We ran rev-vdW-DF2//r2SCAN+rVV10 on MeCHO adsorbed on dried amorphous SiO2, with strained, exposed Si and 1.4 free OH per nm² (coverage 0.69 per nm², intact) (remark: the same calculation in r2SCAN+rVV10 missed its lab check; one small patch, and a learned potential made the glass; the surface is metastable, as it has a lower form; at best metastable, as a reacted form is lower in r2SCAN+rVV10) and found that its adsorption energy, defined as E(adsorbate/surface) − E(surface) − E(free adsorbate) is -1.12 eV. We ran r2SCAN+rVV10//rev-vdW-DF2 on Al(CH$_{3}$CH(CH$_{2}$)CH$_{3}$)2Br(ads) on aluminum-terminated γ-TiAl(110) (remark: the same calculation in rev-vdW-DF2 missed its lab check; some starts fell apart, so it may be short-lived; the slab's lower magnetic state isn't used) and found that its energy of adsorption (negative = exothermic) is -1.68 eV and its formation energy taking Al(s), HBr(g), CH$_{4}$(g) and H$_{2}$(g) as the reference states is 2.93 eV. We ran RPBE-D3//r2SCAN+rVV10 on hexafluoroacetylacetone (enol) adsorbed on bare Si(100), with buckled dimers (p(2×2)) (coverage 0.85 per nm², intact) (remark: the same calculation in r2SCAN+rVV10 missed its lab check) and found that its adsorption energy, defined as E(adsorbate/surface) − E(surface) − E(free adsorbate) is -2.27 eV. We ran ωB97M-V//r2SCAN+rVV10 on iPrOH adsorbed on fluorinated monoclinic HfO2(-111), with 18.3 F per nm² (coverage 0.76 per nm², intact) (remark: not checked against measurements; the surface is metastable, as it has a lower form; a bond of the surface opens) and found that its adsorption energy, defined as E(adsorbate/surface) − E(surface) − E(free adsorbate) is -1.55 eV. When adsorbed H$_{2}$S on a bare α-Al$_{2}$O$_{3}$ (0001) surface (coverage 0.73 per nm², intact) is calculated with rev-vdW-DF2//r2SCAN+rVV10 (remark: not checked against measurements; at best metastable, as a reacted form is lower in r2SCAN+rVV10), the adsorption energy, defined as E(adsorbate/surface) − E(surface) − E(free adsorbate) is -0.93 eV. We ran RPBE//rev-vdW-DF2 on RuO2 adsorbed on Ru(0001) precovered with 3.9 C per nm² (1.02 nm² cell) (remark: the same calculation in rev-vdW-DF2 missed its lab check on clean surfaces; the search may have missed a lower arrangement of the layer) and found that its energy of adsorption (negative = exothermic) is -3.50 eV and its adsorption energy difference from the bare surface (positive if weaker) is 0.04 eV. We ran rev-vdW-DF2 on BH$_{2}$N(CH$_{3}$)$_{2}$_ads on molybdenum (321) (remark: this method missed its lab check) and found that its energy of adsorption (negative = exothermic) is -2.35 eV and its reaction energy of formation from gaseous BH$_{3}$, NH$_{3}$, CH$_{4}$ and H$_{2}$ is -2.14 eV. When GeH$_{4}$/H/Si$_{0.5}$Ge$_{0.5}$(100)-(2×1) with 1 ML H, i.e. one H per surface dimer atom (coverage 0.82 per nm², intact) is calculated with rev-vdW-DF2//r2SCAN+rVV10 (remark: not checked against measurements; one random arrangement of the alloy), the adsorption energy, defined as E(adsorbate/surface) − E(surface) − E(free adsorbate) is -0.20 eV.